Calculated properties

crystal, symmetry, method, v_t (polycrystal) [km/s], elastic Debye temperature θ_D [K]
Fe5Co3Pd2, P4/mmm, DFT-r2SCAN, 3.156, 453.1
Cu2CdGeSe3S, Cm, MACE-MPA-0 (machine-learned potential), 1.985, 233.2